First-principles data

Q: What does DFT-r2SCAN give for Ba2Sr2AsBiO (Imm2)?
A: The electron band mass is 0.25 m_e.

Q: What does DFT-r2SCAN give for Cu2ZrSe3 (C2/m) (remark: doubtful: two programs disagree under PBEsol)?
A: The electron band mass is 0.82 m_e.

Task: estimate the EV93 result for PbZr2Ca2GeO10 (P1).
Answer: electron band mass 0.99 m_e

Task: estimate the HLE17 result for Ta2Mg3CaN6 (P1).
Answer: electron band mass 1.38 m_e

Task: estimate the DFT-PBEsol result for Au3Rb2CsAs2 (R-3m).
Answer: electron band mass 0.27 m_e

Q: What does DFT-PBEsol give for SrHSI (P6_3mc)?
A: The electron band mass is 0.61 m_e.

Q: What does DFT-r2SCAN give for titanium orthosilicate (I-4m2) (remark: doubtful)?
A: The electron band mass is 1.14 m_e.

Q: What does vdW-DF2 give for CuLaO2 (Pmma)?
A: The electron band mass is 0.71 m_e.

Q: What does mBEEF give for In2LaO4I (P4/mmm)?
A: The electron band mass is 0.17 m_e.

Q: What does DFT-PBEsol give for LiLaPbSeTe2 (Cmcm)?
A: The electron band mass is 0.50 m_e.

Q: What does HLE16 give for CdB2GeO6 (R-3)?
A: The electron band mass is 0.60 m_e.

Q: What does GLLB-SC give for strontium nitride fluoride (R-3m)?
A: The electron band mass is 0.41 m_e.

Q: What does rev-vdW-DF2 give for Cs6OPo2 (P-3m1)?
A: The electron band mass is 0.24 m_e.

Task: estimate the mTASK result for Fr2NaAlF6 (Fm-3m).
Answer: electron band mass 0.43 m_e

Task: estimate the LMBJ result for PdBa2Se (R-3m).
Answer: electron band mass 0.37 m_e

Q: What does DFT-PBEsol give for RbNaCdO2 (C2/m)?
A: The electron band mass is 0.27 m_e.